Calculated properties

[LAK on r2SCAN geometries] InGaZnO4 quenched into the amorphous state at 3 K ps⁻¹, H atom (of a hydroxyl; nearest O at 0.963 and 2.81 Å; its O has Ga at 1.98 Å (which has 5 O), Ga at 2.04 Å (5 O), Zn at 2.40 Å (5 O)) at interstitial H (charge -1; as a hydroxyl; nearest metals Ga at 2.6 Å, Ga at 2.6 Å, Zn at 3.1 Å, Zn at 3.1 Å and Zn at 3.2 Å) (remark: such values missed their lab check, which had only other elements; a learned potential made the glass; metals trap two of the electrons, and in HSE06 such forms are almost never as stable as charge +1; includes a lasting rearrangement of the glass): ²H C_Q = 0.312 MHz, quadrupolar asymmetry parameter ηQ = 0.04
[r2SCAN] amorphous InGaZnO_x (In/Ga/Zn molar ratio 2/1/1), H atom (of a hydroxyl; nearest O at 1.006 and 1.60 Å; its O has Zn at 1.97 Å (which has 4 O), Zn at 2.02 Å (4 O), In at 2.24 Å (6 O)) at interstitial H (charge +1; as a hydroxyl; nearest metals Zn at 2.2 Å, Ga at 2.4 Å, Zn at 2.4 Å, In at 2.6 Å and In at 2.8 Å) (remark: such values missed their lab check, which had only other elements; a learned potential made the glass): ²H C_Q = 0.173 MHz, quadrupolar asymmetry parameter ηQ = 0.07